compound & symmetry & system & theory & remark & top optical phonon [cm-1] \\
\hline
sodium zinc arsenate & I$\bar{4}$, no. 82 & - & SevenNet-0 (machine-learned potential) & without LO-TO splitting & 789 \\
Ca$_2$Ni$_4$AgP$_3$ & P$\bar{4}$m2, no. 115 & - & PET-OMat-S (machine-learned potential) & without LO-TO splitting & 371 \\
Pt$_2$Se$_3$ & R$\bar{3}$m, no. 166 & - & rVV10 & without LO-TO splitting & 190 \\
MnFe$_2$Ni$_5$ & Cmmm, no. 65 & - & MACE-MPA-0 (machine-learned potential) & without LO-TO splitting & 280 \\
Nb2Co3Sn2 & R3m & - & PET-OMat-S (machine-learned potential) & without LO-TO splitting & 222 \\
Mg$_6$TiO$_8$ & Fm$\bar{3}$m, no. 225 & +2% strain along [001], no Poisson relaxation & r²SCAN & without LO-TO splitting & 665 \\
NaZnP & P$\bar{6}$m2, no. 187 & - & PET-MAD-S 1.6 (machine-learned potential) & without LO-TO splitting & 345 \\
KCaBi & P4/nmm & - & PET-OMAD-S+D3(BJ) (machine-learned potential) & without LO-TO splitting & 203 \\